{"formula": "Ba2Mg2Bi2Sb", "sg": "C2/m, no. 12", "xc": "r2SCAN+rVV10", "distance between the nearest magnesium and antimony atoms [Å]": 2.72, "distance between the nearest magnesium and bismuth atoms [Å]": 2.96, "distance between the nearest barium and antimony atoms [Å]": 3.41}
{"formula": "Ni3IrCu2", "sg": "Fddd, no. 70", "xc": "r²SCAN", "mean Ni Bader volume [Å3]": 10.6, "mean Ir Bader volume [Å3]": 16.5, "mean Cu Bader volume [Å3]": 10.5}
{"formula": "WFe2", "sg": "Fd-3m, no. 227", "xc": "r²SCAN", "unscreened intraband plasma energy [eV]": 4.05, "lowest volume plasmon energy Ep [eV]": 21.74, "solar absorptivity of the opaque material [%]": 40, "visible light transmittance of a 10 nm film [%]": 13, "mean interband ε″ (800–2500 nm)": 45}
{"formula": "Sr6Pd5O15", "sg": "C2", "xc": "r²SCAN", "incompressibility [GPa]": 99}
{"formula": "RhIrAsO6", "sg": "P-31c, no. 163", "xc": "r²SCAN", "ΔEf [eV/atom]": -0.99}
{"formula": "TbAg3(CN)6·3H2O", "sg": "P63/mcm", "xc": "r2SCAN+rVV10", "O 2p orbital occupancy per atom": 5.0, "centre of gravity of the occupied O 2p states with respect to the top of the valence band [eV]": -5.10, "N 2p orbital occupancy per atom": 3.6, "centre of gravity of the occupied N 2p states with respect to the top of the valence band [eV]": -3.72, "H 1s orbital occupancy per atom": 0.4, "centre of gravity of the occupied H 1s states with respect to the top of the valence band [eV]": -8.07}
{"formula": "EuCrF5", "sg": "P21/c, no. 14", "case": "151Eu Mössbauer spectrum", "xc": "r²SCAN", "isomer shift at Eu nuclei (EuF3 standard) [mm/s]": -10.3}
{"formula": "Li4P4O8N4H4·4H2O", "sg": "P-1, no. 2", "xc": "r²SCAN", "elastic stiffness C45 [GPa]": -2.6, "elastic stiffness C46 [GPa]": -0.7, "elastic stiffness C56 [GPa]": 2.4}
{"formula": "EuMoON2", "sg": "P1", "xc": "r²SCAN", "mean Bader effective charge QB of Eu [e]": 1.75, "mean Bader effective charge QB of Mo [e]": 2.33, "mean Bader effective charge QB of O [e]": -1.30, "mean Bader effective charge QB of N [e]": -1.39}
{"formula": "RbCu(SO4)2", "sg": "P-1, no. 2", "xc": "r²SCAN", "distance between the nearest sulfur and oxygen atoms [Å]": 1.45, "distance between the nearest copper and oxygen atoms [Å]": 1.84, "distance between the nearest rubidium and oxygen atoms [Å]": 2.92}
{"formula": "Sr2PtGa3", "sg": "Fmmm, no. 69", "xc": "r²SCAN", "unscreened intraband plasma energy [eV]": 3.96, "minimum unscreened ħω_p over polarizations [eV]": 1.87, "lowest volume plasmon energy Ep [eV]": 3.02, "width Δ(ħω) of the transparency band above the plasmon [eV]": 0.00, "Q_LSP (−ε′/ε″) at 633 nm": 1.3, "solar absorptivity of the opaque material [%]": 38}
{"formula": "Ba3Mn2TaO9", "sg": "C2/m, no. 12", "xc": "r2SCAN+U", "K/G": 1.54, "longitudinal speed of sound [km s⁻¹]": 6.30, "transverse acoustic velocity [km s⁻¹]": 3.71, "average elastic wave velocity vm [km s⁻¹]": 4.11, "characteristic Debye temperature Θ [K]": 523, "glass limit of κ_lat [W/m-K]": 1.4}